Computed values

Calculations on ordered Sc0.5Al0.5N (space group P-4m2) with PET-OMat-S (machine-learned potential) yield a bulk elastic modulus of 157 GPa.